First-principles data

With r²SCAN+rVV10, we obtain for Rb₂Cu₂VTe₄ in C222, #21 a mean Bader basin volume (Rb) of 28.1 Å³, a mean Bader basin volume (Cu) of 16.4 Å³, a mean Bader basin volume (V) of 12.7 Å³ and a mean Bader basin volume (Te) of 41.7 Å³.

Calculations on C14H13AgBF4N5 in P-1 with r²SCAN+rVV10 yield a mean Bader basin volume (Ag) of 21.7 Å³, a mean Bader basin volume (B) of 1.0 Å³, a mean Bader basin volume (C) of 9.8 Å³, a mean Bader basin volume (N) of 14.9 Å³, a mean Bader basin volume (H) of 6.0 Å³ and a mean Bader basin volume (F) of 16.6 Å³.

With DFT (r2SCAN), we obtain for BaSr2Sn3O9 in C2 a mean Bader basin volume (Ba) of 21.1 Å³, a mean Bader basin volume (Sr) of 16.4 Å³, a mean Bader basin volume (Sn) of 9.5 Å³ and a mean Bader basin volume (O) of 13.4 Å³.

Calculations on MnNi9Zn2 in P4/mmm with DFT (r2SCAN) yield a mean Bader basin volume (Mn) of 10.0 Å³, a mean Bader basin volume (Ni) of 11.3 Å³ and a mean Bader basin volume (Zn) of 10.4 Å³.

Calculations on La₂Au₄AlSi₃ in P-4m2, #115 with DFT (r2SCAN) yield a mean Bader basin volume (La) of 21.4 Å³, a mean Bader basin volume (Au) of 25.1 Å³, a mean Bader basin volume (Al) of 8.2 Å³ and a mean Bader basin volume (Si) of 15.6 Å³.

With DFT (r2SCAN), we obtain for La₂Fe₂Al in P4/mbm, #127 a mean Bader basin volume (La) of 23.6 Å³, a mean Bader basin volume (Fe) of 20.4 Å³ and a mean Bader basin volume (Al) of 24.1 Å³.

With DFT (r2SCAN), we obtain for Sc₃Ru₂Ir in P-3m1, #164 a mean Bader basin volume (Sc) of 9.8 Å³, a mean Bader basin volume (Ru) of 21.9 Å³ and a mean Bader basin volume (Ir) of 24.8 Å³.

Calculations on NiCu₂ in Cm, #8 with DFT (r2SCAN) yield a mean Bader basin volume (Ni) of 11.2 Å³ and a mean Bader basin volume (Cu) of 11.0 Å³.

With r²SCAN+rVV10, we obtain for Tl2PrSmS4 in P2/m a mean Bader basin volume (Tl) of 30.3 Å³, a mean Bader basin volume (Pr) of 19.8 Å³, a mean Bader basin volume (Sm) of 18.0 Å³ and a mean Bader basin volume (S) of 30.4 Å³.

Calculations on PuP₂O₆F₂ in C2/m, #12 with r²SCAN+rVV10 yield a mean Bader basin volume (Pu) of 16.4 Å³, a mean Bader basin volume (P) of 2.8 Å³, a mean Bader basin volume (O) of 17.0 Å³ and a mean Bader basin volume (F) of 14.9 Å³.

Calculations on Y₃Pt₅Si in Imma, #74 with DFT (r2SCAN) yield a mean Bader basin volume (Y) of 14.1 Å³, a mean Bader basin volume (Pt) of 23.6 Å³ and a mean Bader basin volume (Si) of 9.8 Å³.

With DFT (r2SCAN), we obtain for LaY₁₂In₃ in P4/mmm, #123 a mean Bader basin volume (La) of 37.7 Å³, a mean Bader basin volume (Y) of 25.8 Å³ and a mean Bader basin volume (In) of 45.4 Å³.

With r²SCAN+rVV10, we obtain for BaMnGeS₄ in Fdd2, #43 a mean Bader basin volume (Ba) of 26.7 Å³, a mean Bader basin volume (Mn) of 14.4 Å³, a mean Bader basin volume (Ge) of 12.8 Å³ and a mean Bader basin volume (S) of 31.0 Å³.

With DFT (r2SCAN), we obtain for Dy3Ru2Ge3 in Cmcm a mean Bader basin volume (Dy) of 17.3 Å³, a mean Bader basin volume (Ru) of 21.6 Å³ and a mean Bader basin volume (Ge) of 21.4 Å³.

Calculations on Y₂VPt₃Si₄ in P-4m2, #115 with DFT (r2SCAN) yield a mean Bader basin volume (Y) of 15.0 Å³, a mean Bader basin volume (V) of 12.1 Å³, a mean Bader basin volume (Pt) of 25.3 Å³ and a mean Bader basin volume (Si) of 13.6 Å³.

Calculations on TiNi₄Zn₃ in Pmma, #51 with DFT (r2SCAN) yield a mean Bader basin volume (Ti) of 9.4 Å³, a mean Bader basin volume (Ni) of 12.9 Å³ and a mean Bader basin volume (Zn) of 11.6 Å³.

With r²SCAN+rVV10, we obtain for AlTeS₃ in P2₁/c, #14 a mean Bader basin volume (Al) of 5.1 Å³, a mean Bader basin volume (Te) of 26.9 Å³ and a mean Bader basin volume (S) of 31.0 Å³.

With r²SCAN+rVV10, we obtain for Ba₂LaGeSe₅ in Cmc2₁, #36 a mean Bader basin volume (Ba) of 27.5 Å³, a mean Bader basin volume (La) of 22.4 Å³, a mean Bader basin volume (Ge) of 18.0 Å³ and a mean Bader basin volume (Se) of 36.1 Å³.

Calculations on KLi₃Pa₂Se₆ in C2/m, #12 with r²SCAN+rVV10 yield a mean Bader basin volume (K) of 20.0 Å³, a mean Bader basin volume (Li) of 4.3 Å³, a mean Bader basin volume (Pa) of 21.6 Å³ and a mean Bader basin volume (Se) of 38.9 Å³.

With DFT (r2SCAN), we obtain for Zr₃Fe₈Co in R3m, #160 a mean Bader basin volume (Zr) of 14.0 Å³, a mean Bader basin volume (Fe) of 14.1 Å³ and a mean Bader basin volume (Co) of 15.1 Å³.

Calculations on La2Zn3Al in Imm2 with DFT (r2SCAN) yield a mean Bader basin volume (La) of 25.2 Å³, a mean Bader basin volume (Zn) of 24.6 Å³ and a mean Bader basin volume (Al) of 20.9 Å³.

Calculations on Zr₃Au₄Sn₄ in I-42m, #121 with DFT (r2SCAN) yield a mean Bader basin volume (Zr) of 15.5 Å³, a mean Bader basin volume (Au) of 28.9 Å³ and a mean Bader basin volume (Sn) of 26.4 Å³.

Calculations on EuCd11 in I41/amd with DFT (r2SCAN) yield a mean Bader basin volume (Eu) of 24.4 Å³ and a mean Bader basin volume (Cd) of 22.7 Å³.

With r²SCAN+U+rVV10, we obtain for V3SI3Br4 in Cm a mean Bader basin volume (V) of 10.8 Å³, a mean Bader basin volume (S) of 28.5 Å³, a mean Bader basin volume (I) of 39.5 Å³ and a mean Bader basin volume (Br) of 33.3 Å³.

Calculations on Ag₉In₂Ga in P4/mmm, #123 with DFT (r2SCAN) yield a mean Bader basin volume (Ag) of 18.0 Å³, a mean Bader basin volume (In) of 18.3 Å³ and a mean Bader basin volume (Ga) of 15.8 Å³.

Calculations on TiCrC₂ in P6₃/mmc, #194 with DFT (r2SCAN) yield a mean Bader basin volume (Ti) of 7.5 Å³, a mean Bader basin volume (Cr) of 7.9 Å³ and a mean Bader basin volume (C) of 10.5 Å³.

Calculations on Nb₄VMn₅ in P4/mmm, #123 with DFT (r2SCAN) yield a mean Bader basin volume (Nb) of 14.8 Å³, a mean Bader basin volume (V) of 12.0 Å³ and a mean Bader basin volume (Mn) of 14.5 Å³.

With DFT (r2SCAN), we obtain for BaMgRu₂Ge₂ in P4mm, #99 a mean Bader basin volume (Ba) of 28.9 Å³, a mean Bader basin volume (Mg) of 12.2 Å³, a mean Bader basin volume (Ru) of 21.2 Å³ and a mean Bader basin volume (Ge) of 24.4 Å³.

Calculations on WPd2Au in R-3m with DFT (r2SCAN) yield a mean Bader basin volume (W) of 14.7 Å³, a mean Bader basin volume (Pd) of 15.4 Å³ and a mean Bader basin volume (Au) of 17.4 Å³.

Calculations on La₂BiAs in P6₃/mmc, #194 with r²SCAN+rVV10 yield a mean Bader basin volume (La) of 24.3 Å³, a mean Bader basin volume (Bi) of 46.6 Å³ and a mean Bader basin volume (As) of 37.8 Å³.

Calculations on Zr₄BBr₆ in Pbam, #55 with r²SCAN+rVV10 yield a mean Bader basin volume (Zr) of 14.6 Å³, a mean Bader basin volume (B) of 17.1 Å³ and a mean Bader basin volume (Br) of 32.1 Å³.

Calculations on CrFe5Ni6 in C2/m with DFT (r2SCAN) yield a mean Bader basin volume (Cr) of 10.1 Å³, a mean Bader basin volume (Fe) of 10.8 Å³ and a mean Bader basin volume (Ni) of 11.9 Å³.